DFT results

At the PBEsol level, Al$_3$SbAs$_2$ (P3m1) shows a hole eff. mass (directional harmonic avg.) of 0.223 m_e, a Voigt–Reuss–Hill shear modulus of 34.86 GPa, a modulus of elasticity (Hill average) of 88.55 GPa, an elastic stiffness coefficient c$_{11}$ of 116.5 GPa and an elastic stiffness coefficient c$_{12}$ of 40.25 GPa.
According to PBE+D3(BJ), ordered W$_{0.25}$Mo$_{0.75}$Se$_2$ (Imm2) ((010) in-plane biaxial strain of -0.8%) has a theoretical direct gap E$_g$,dir of 1.113 eV.
At the rigid-ion Morse (force field) level, ordered Mg$_{0.625}$Zn$_{0.375}$O (R3m) ((0001) in-plane biaxial strain of -1.5%) shows a volume per atom of 9 Å^3/atom.
At the PBE level, Ni$_2$PdCo$_3$Fe$_2$ (Pmm2) (shear strain of +3.6% between the [001] and [010] directions) shows a magnetization M of 1.5 Bohr magnetons per atom.